GGA-PBE run on GaInAlSb3 (P1) finished: energy of mixing from In2GaSb3 and Al2GaSb3 in the Cc structure = 2.878 meV/atom